Computed values

DFT-PBEsol gives NiSi₄ (R3m, no. 160) a lowest optical vibration at Γ of 31 cm⁻¹, a highest vibration at Γ, without the longitudinal shift of 500 cm⁻¹ and a root-mean-square frequency of the vibrations of 300 cm⁻¹.
r2SCAN+rVV10 predicts that BrGeI (Pnma, no. 62) has a lowest optical vibration at Γ of -9 cm⁻¹ and a highest vibration at Γ, with the longitudinal shift of 189 cm⁻¹.